First-principles data

We ran HSE on MgGe6 in Cmcm, no. 63 (remark: doubtful: it relaxed to a cell whose proportions differ from the given one's by over 8%) and found that its formation energy from the elements is 0.17 eV/atom. We ran HSE on HgNi2Sc3 in P4/mmm, no. 123 and found that its mean density of states in a window of roughly ±0.2 eV centred on EF is 0.527 states/eV per atom. We ran WC on Ni5CoS8 in F-43m, no. 216 (+1.6% [110] uniaxial strain) and found that its mean density of states in a window of roughly ±0.4 eV centred on EF is 0.598 states/eV per atom. We ran r²SCAN on AlCuPtMn in F-43m, no. 216 (spin-parallel state) and found that its magnetic moment per atom is 1.03 μ_B/atom. When NiTa2O6 in Cmmm is calculated with PBEsol+U (remark: not the ground state; doubtful: it includes the strain energy of another functional's geometry), the E − E(P42/mnm ordering) is 49.59 meV per atom. We ran PET-OMat-S (machine-learned potential) on Al2Cr3HfC2 in P3m1, no. 156 and found that its formation energy from the elements is -0.27 eV/atom. We ran r²SCAN+D3(BJ) on C4H4N8 in P2_1/c, no. 14 (external pressure of 4 GPa) and found that its maximum first-shell bond length around nitrogen is 1.366 angstrom and its dilatation ΔV/V is -15.06 %. We ran HSE on BiCs6SbS6 in R3m, no. 160 and found that its calculated bandgap energy is 2.95 eV.